First-principles data

Formula	Symmetry	Case	Functional	Density of states N(E) averaged over approximately E_F ± 0.4 eV [states/eV per atom]
MgSc3N	P1	S substituting for N (site 2 of 2), 1 in 6	DFT (LDA)	0.977